Computed values

HSE06 hybrid DFT run on Rb3BAs2 (C2/c, No. 15), (110)-oriented surface, terminated by RbAs over Rb, from the bulk band edges finished: electron affinity = 1.08 eV